DFT results

Mn4Sb2AsP (P-3m1); SevenNet-0 (machine-learned potential); enthalpy of formation -0.16 eV atom⁻¹
CeWO4 (C2/c, no. 15); DFT-r2SCAN (remark: doubtful: it includes the strain energy of another functional's geometry); enthalpy of formation -2.88 eV atom⁻¹
Ga3Al2P4Sb (Cm); PBEsol+D3 (remark: doubtful: it includes the strain energy of another functional's geometry); enthalpy of formation -0.37 eV atom⁻¹
AgAlSiSe4 (I-4); optB88-vdW; enthalpy of formation -0.56 eV atom⁻¹